DFT results

crystal & space group & system & functional & ΔE$_f$ [eV] \\
\hline
Al$_2$InN$_4$Sc & P2/m, no. 10 & neutral scandium-on-aluminum antisite defect (site 1 of 2), 32-atom cell, from the pure elements & PBE & -1.32 \\